DFT results

compound  case  theory  remark  minimum energy thermochemically required for the reaction at 0 K [eV]
gas-phase dissociative electron attachment e⁻ + Si(nPr)F3 → Si(nPr)F2⁻ + F  -  PBE0-D3(BJ)//ωB97X-D3(BJ)  not checked against measurements  5.27
gas-phase DEA channel Al(SiH3)Cl + e⁻ → AlCl⁻ + SiH3  -  ωB97M-V//ωB97X-D3(BJ)  not checked against measurements  0.86
gas-phase dissociative ionization e⁻ + GaH(NMe2)2 → GaH(NMe2)⁺ + NMe2 + 2 e⁻  -  ωB97M-V//ωB97X-D3(BJ)  not checked against measurements  9.72
electron-impact ion-pair formation from gas-phase CH2Cl2 giving CH2Cl⁺ and Cl⁻  -  CCSD(T)//ωB97X-D3(BJ)  not checked against measurements  8.49
gas-phase DEA channel HfCl(OH)2 + e⁻ → HfCl(OH)⁻ + OH  -  B2GP-PLYP-D3(BJ)//ωB97X-D3(BJ)  not checked against measurements  4.82
gas-phase dissociative ionization e⁻ + Ta(NtBu)(NEt2)2 → Ta(NtBu)(NEt2)⁺ (rearranged) + NEt2 + 2 e⁻  -  B2GP-PLYP-D3(BJ)//ωB97X-D3(BJ)  not checked against measurements  9.65
gas-phase dissociative electron attachment e⁻ + Rh(CNMe) → Rh⁻ + CNMe  CNMe: methyl isocyanide  B2GP-PLYP-D3(BJ)//ωB97X-D3(BJ)  not checked against measurements; an atom's spin-orbit lowering may be too small  1.34
gas-phase dissociative ionization e⁻ + CuCp(PF3) → CuCp + PF3⁺ + 2 e⁻  -  r2SCAN-D4//ωB97X-D3(BJ)  not checked against measurements  13.42
dissociative electron ionisation of an isolated IrHF3 molecule giving neutral IrF3, H⁺ and 2 outgoing electrons  -  B2GP-PLYP-D3(BJ)//ωB97X-D3(BJ)  not checked against measurements  16.03
gas-phase dissociative ionization e⁻ + Zn(OH)(Me-amd) → Zn(OH) + Me-amd⁺ (rearranged) + 2 e⁻  Me-amd: N,N'-dimethylacetamidinato  PBE0-D3(BJ)//ωB97X-D3(BJ)  not checked against measurements  11.70
F-loss channel forming CHF2CHCF3⁻ in DEA to gaseous CF3CHFCHF2  parent molecule: 1,1,1,2,3,3-hexafluoropropane  B2GP-PLYP-D3(BJ)//ωB97X-D3(BJ)  not checked against measurements  2.22
electron-impact ion-pair formation from gas-phase ReO2(OH) giving ReO(OH)⁺ and O⁻  -  ωB97M-V//ωB97X-D3(BJ)  not checked against measurements  13.84